Calculated properties

Ge2 Mn1 Rh4 (space group #166) | r2SCAN | G: 81.1 GPa | Young's modulus of elasticity: 214 GPa | negative ratio of transverse to axial strain: 0.32 | ρ: 10 g/cc | bulk modulus: 199 GPa | universal anisotropic index: 0.05
Ba3 Ga3 In2 (space group #194) | r2SCAN | magnitude of the Ga quadrupole coupling constant: 9.00 MHz | max. NQR freq. (Ga): 4.51 MHz
C14H10ClNO2 (space group P-1) | r2SCAN+rVV10 | shortest C–H distance: 1.08 angstrom | shortest C–O distance: 1.21 angstrom | smallest carbon–carbon separation d_min: 1.37 angstrom | shortest C–N distance: 1.37 angstrom | shortest C–Cl distance: 1.73 angstrom
Ba2Ir2SnSi (space group P4mm) | r2SCAN+rVV10 | G: 22.2 GPa | Young's modulus of elasticity: 54.2 GPa | negative ratio of transverse to axial strain: 0.22 | ρ: 7.61 g/cc | bulk modulus: 22.9 GPa | universal anisotropic index: 4.8
RbCoScCl6 (space group C2) | r2SCAN+U+rVV10 shifted to the HSE06 gap | absorption threshold for vertical transitions at α = 1 μm⁻¹: 4.63 eV | calculated optical absorption onset relative to E_g: 0.14 eV | absorption threshold for vertical transitions at α = 10 μm⁻¹: 5.22 eV | absorption coefficient at 589 nm from direct transitions: 0.00 per μm | ideal solar cell efficiency for a 0.5 μm thick absorber with direct absorption only: 0.0 %
La6 Pd13 Zn4 (space group #229) | r2SCAN | unscreened Drude plasma frequency ħω_p: 2.58 eV | energy of the lowest-lying plasmon: 10.96 eV | plasmonic figure of merit −ε′/ε″ at 633 nm: 0.11 | solar energy absorption of an opaque layer: 45 % | luminous transmittance of a 10 nm thick film: 31 % | absorptive part ε_2 of the interband dielectric function averaged from 800 to 2500 nm: 38
Co2 Fe1 (space group #63) | r2SCAN | ε′(633 nm): -2.2 | imaginary part of the dielectric function at 633 nm: 16
K4V2O3(SO4)4 (space group P-1) | r2SCAN | formation energy from the elements: -2.0 eV atom⁻¹
C3H4BrN3O3Pb (space group Pna21) | r2SCAN+rVV10 | shortest Pb–N distance: 2.59 angstrom
FeNi2 (space group C2/m) | r2SCAN | ρ × λ (worst axis): 12.0 ×10⁻¹⁶ Ω m² | current spin polarisation P: 62 %
Co2 Mn1 Ti3 (space group #123) | r2SCAN | Drude plasma energy ħΩ_p: 4.06 eV | root-mean-square Fermi velocity: 4.35 ×10⁵ m/s | ρλ: 13.5 ×10⁻¹⁶ Ω m² | lowest plasma frequency ω_p: 3.90 eV | maximum Drude plasma frequency: 4.38 eV | ρλ along the most favorable axis: 11.3 ×10⁻¹⁶ Ω m²
Cu2 Ga2 Se3 Te1 (space group #5) | r2SCAN | C46: -0.2 GPa